Computed values

Q: What does PBEsol give for MgSbSe2I (#12) (-0.8% uniaxial strain along [100])?
A: The calculated bandgap is 1.3 eV.